SrH₄O₂BrCl (Cm, No. 8) was studied in r2SCAN, where its theoretical E_g equals 5.40 eV.
ScMgS₂ (R3̄m, No. 166) was studied in BEEF-vdW, where its theoretical E_g equals 0.00 eV.